[GGA-PBE] CsLiCdF4 in P4/mmm, in the unit cell of CsLiZnF4: average nearest-neighbour interatomic distance = 2.258 Å, average Cd-site bond length (6 nearest neighbors) = 2.099 Å
[r²SCAN+D3(BJ)] hafnium tetrachloride in P2/c (remark: doubtful): average nearest-neighbour interatomic distance = 2.368 Å